Simulation summary

## S4 Se2 Zr3 (P3̄m1), vanadium substituting for Zr (next to 6 S), 8.33% V-doped
PBEsol+DMFT results
maximum dynamically screened moment of a d shell in the paramagnetic state: 1.827 μ_B
highest instantaneous on-site magnetic moment of the d electrons: 2.338 μ_B

## La3MnGaS7 (P63), neutral H interstitial, 24-atom cell
DFT (LDA) results
remark: not the ground state
net μ_spin per cell: 9 μ_B
largest local magnetic moment (spin contribution): 4.307 μ_B

## Mg-Pd-Cu compound Mg₆Pd₂Cu (P3̄m1)
DFT-r2SCAN results
theoretical band gap: 0.00 eV

## FeCo5Zn2 (I4/mmm), (100) surface, 9.8 Å film
DFT-r2SCAN results
vacuum work function: 4.86 eV

## Rh-Pt compound Rh₈Pt₃ (C2/m), neutral V_Rh (site 2 of 4), 33-atom supercell
DFT-PBEsol results
DOS near EF (about ±0.4 eV): 1.448 states/eV per atom

## cadmium sulfide CdS (R3m)
r2SCAN+D3(BJ)-ATM results
E_form: -0.85 eV per atom
experiment: CdS (hexagonal, P63mc): formation enthalpy -161.9 kJ/mol

## As1 Cu4 Sb3 Sr4 (I4mm)
DFT-HSE06 results
remark: doubtful: it includes the strain energy of another functional's geometry
formation energy referenced to the P4/nmm phases of SrCuAs and SrCuSb: 7.892 meV atom⁻¹

## Mg2VO3 (Immm), N substituting for O (site 2 of 2), 1 in 18
DFT-r2SCAN results
cell length a: 2.966 Å
unit cell dimension b: 4.241 Å
unit-cell edge length c: 9.060 Å
average distance from the impurity site to the 6 nearest atoms: 2.084 Å
per-atom volume change ΔV/V0: 0.004 %

## Ti-Rh-Co compound Ti₄RhCo (P4/mmm), (110) slab, 8.5 Å thick layer
DFT (LDA) results
magnetic moment: 0.00 μ_B/atom

## silver bismuth fluoride Ag₂BiF₈ (C2/m)
rev-vdW-DF2 results
volume per atom: 15.6 Å³ per atom

## magnesium yttrium copper germanide Mg₂YCu₂Ge₂ (R3̄m), (112̄0) slab, 4.2 Å thick layer
DFT-r2SCAN results
vacuum work function: 3.90 eV

## Ag-Au-Cu-Sn compound AgAuCuSn (P2₁/m)
DFT-r2SCAN results
cell length a: 5.676 Å
unit cell dimension b: 4.472 Å
unit-cell edge length c: 6.077 Å
calculated density: 11.45 g/cm3
mean nearest-neighbour distance: 2.733 Å
interaxial angle β in the conventional cell: 113.6 degrees